DFT results

Formula & Symmetry & Method & Remark & Energy of mixing from HfSSe and HfSTe in the P3m1 structure [meV/atom] \\
\hline
Hf$_3$S$_3$TeSe$_2$ & #157 & optB88-vdW & doubtful: it includes the strain energy of another functional's geometry & 2.459 \\
Hf$_3$S$_3$Te$_2$Se & #157 & MACE-MPA-0 (machine-learned potential) & doubtful: it includes the strain energy of another functional's geometry & -6.341 \\